DFT results

gaseous SeCl(NiPr2), name: chloro(diisopropylamido)selenium; ωB97M-V//ωB97X-D3(BJ); Se 4p weight in the hole orbital created by vertical ionization 75 %; Cl 3p weight in the hole orbital created by vertical ionization 18 %; RMS radius of the orbital vacated by vertical ionization 1.7 angstrom